Calculated properties

r2SCAN+rVV10 gives Sr3Si2As4 [C2/c] an average QTAIM charge of Sr of 1.45 e, an average QTAIM charge of Si of 0.92 e and an average QTAIM charge of As of -1.55 e.